Task: estimate the DFT (r2SCAN) result for CaCu₄In (F4̄3m, no. 216).
Answer: spin polarization of the current (negative for minority spin) 0.00 %, smallest principal plasma frequency 5.19 eV, maximum plasma frequency over all directions 5.19 eV, ρλ product 11.8 10⁻¹⁶ Ω m², ρλ along the best axis 11.8 10⁻¹⁶ Ω m² and (ρλ)_max (worst axis) 11.8 10⁻¹⁶ Ω m²